Crystal & Symmetry & Method & Result \\
\hline
SrPd2AsH & Cmcm & DFT-r2SCAN & magnitude of e²qQ/h at the As site 24.3 MHz; highest-frequency As NQR line 12.2 MHz; EFG tensor eigenvalue Vzz for H 0.55 ×10²¹ V/m²; EFG asymmetry parameter η at the H site 0.00; magnitude of e²qQ/h at the H site 0.038 MHz; highest-frequency H NQR line 0.028 MHz \\
Mg2TaN3 & Cmc21 & DFT-r2SCAN & magnitude of e²qQ/h at the Ta site 1041 MHz; highest-frequency Ta NQR line 202 MHz \\
ScCrRh4In2 & P4/mmm & DFT-r2SCAN & magnitude of e²qQ/h at the Cr site 2.67 MHz; highest-frequency Cr NQR line 1.41 MHz; EFG tensor eigenvalue Vzz for Rh -0.64 ×10²¹ V/m²; EFG asymmetry parameter η at the Rh site 0.65 \\
IrPd2Sb6 & P-31m & DFT-r2SCAN & magnitude of e²qQ/h at the Sb site 198 MHz; highest-frequency Sb NQR line 56.9 MHz \\
KNiRhBr6 & P312 & r²SCAN+U+rVV10 & magnitude of e²qQ/h at the Ni site 1.91 MHz; highest-frequency Ni NQR line 0.953 MHz; EFG tensor eigenvalue Vzz for Rh 1.13 ×10²¹ V/m²; EFG asymmetry parameter η at the Rh site 0.00; EFG tensor eigenvalue Vzz for Br 33.0 ×10²¹ V/m²; EFG asymmetry parameter η at the Br site 0.92 \\
Pd2Pt7GaSb2 & Cmmm & DFT-r2SCAN & magnitude of e²qQ/h at the Ga site 5.47 MHz; highest-frequency Ga NQR line 2.75 MHz; EFG tensor eigenvalue Vzz for Sb 6.15 ×10²¹ V/m²; EFG asymmetry parameter η at the Sb site 0.26; magnitude of e²qQ/h at the Sb site 80.8 MHz; highest-frequency Sb NQR line 23.9 MHz \\
NiPdB & P21/m & DFT-r2SCAN & magnitude of e²qQ/h at the Pd site 63.7 MHz; highest-frequency Pd NQR line 18.3 MHz; EFG tensor eigenvalue Vzz for B 0.50 ×10²¹ V/m²; EFG asymmetry parameter η at the B site 0.68; magnitude of e²qQ/h at the B site 0.493 MHz; highest-frequency B NQR line 0.265 MHz \\
Ba10CuRu4O20 & I4/m & r²SCAN+U & magnitude of e²qQ/h at the Ru site 77.5 MHz; highest-frequency Ru NQR line 20.8 MHz \\
SrAg2MgCl6 & R3 & r²SCAN+rVV10 & magnitude of e²qQ/h at the Mg site 0.041 MHz; highest-frequency Mg NQR line 0.012 MHz \\
Ta2Nb2C3 & C2/m & DFT-r2SCAN & magnitude of e²qQ/h at the Nb site 37.8 MHz; highest-frequency Nb NQR line 6.30 MHz \\
LaHgGe & C2/m & DFT-r2SCAN & magnitude of e²qQ/h at the Ge site 54.9 MHz; highest-frequency Ge NQR line 9.13 MHz \\
C6H8ClNO2 & P21/c & r²SCAN+rVV10 & magnitude of e²qQ/h at the Cl site 5.47 MHz; highest-frequency Cl NQR line 2.82 MHz \\
Ca2MnPt3Ga4 & P-4m2 & DFT-r2SCAN & magnitude of e²qQ/h at the Mn site 16.1 MHz; highest-frequency Mn NQR line 4.82 MHz \\
ScPtGe & Pnma & DFT-r2SCAN & magnitude of e²qQ/h at the Ge site 33.3 MHz; highest-frequency Ge NQR line 5.52 MHz \\
CsNa(BF4)2 & R-3 & DFT-r2SCAN & magnitude of e²qQ/h at the Na site 0.241 MHz; highest-frequency Na NQR line 0.121 MHz; EFG tensor eigenvalue Vzz for B 0.06 ×10²¹ V/m²; EFG asymmetry parameter η at the B site 0.00; magnitude of e²qQ/h at the B site 0.059 MHz; highest-frequency B NQR line 0.029 MHz \\
LaRu2Si2N & I4/mmm & DFT-r2SCAN & magnitude of e²qQ/h at the N site 0.045 MHz; highest-frequency N NQR line 0.033 MHz \\
ZrNbGeC & P-3m1 & DFT-r2SCAN & magnitude of e²qQ/h at the Nb site 15.0 MHz; highest-frequency Nb NQR line 2.49 MHz; EFG tensor eigenvalue Vzz for Ge -18.2 ×10²¹ V/m²; EFG asymmetry parameter η at the Ge site 0.00; magnitude of e²qQ/h at the Ge site 86.2 MHz; highest-frequency Ge NQR line 14.4 MHz \\
HfPdZn4 & P6/mmm & DFT-r2SCAN & magnitude of e²qQ/h at the Pd site 38.2 MHz; highest-frequency Pd NQR line 11.5 MHz; EFG tensor eigenvalue Vzz for Zn 4.60 ×10²¹ V/m²; EFG asymmetry parameter η at the Zn site 0.00; magnitude of e²qQ/h at the Zn site 13.6 MHz; highest-frequency Zn NQR line 4.07 MHz \\
SrAsS3 & P21/c & r²SCAN+rVV10 & magnitude of e²qQ/h at the As site 9.96 MHz; highest-frequency As NQR line 5.41 MHz \\
Hf3Pd4In & P4/mmm & DFT-r2SCAN & magnitude of e²qQ/h at the In site 8.44 MHz; highest-frequency In NQR line 1.41 MHz \\
Ag2CdI2Br2 & Pmn21 & r²SCAN+rVV10 & magnitude of e²qQ/h at the Br site 123 MHz; highest-frequency Br NQR line 67.2 MHz \\
Na2BaAg2Sb2 & R-3m & r²SCAN+rVV10 & magnitude of e²qQ/h at the Ba site 0.638 MHz; highest-frequency Ba NQR line 0.319 MHz; EFG tensor eigenvalue Vzz for Ag 16.3 ×10²¹ V/m²; EFG asymmetry parameter η at the Ag site 0.00; EFG tensor eigenvalue Vzz for Sb -10.0 ×10²¹ V/m²; EFG asymmetry parameter η at the Sb site 0.00 \\
Sr2InGaTe5 & Cmc21 & r²SCAN+rVV10 & magnitude of e²qQ/h at the Ga site 8.48 MHz; highest-frequency Ga NQR line 4.80 MHz \\
LiZr2N3 & Immm & DFT-r2SCAN & magnitude of e²qQ/h at the Zr site 6.82 MHz; highest-frequency Zr NQR line 1.96 MHz \\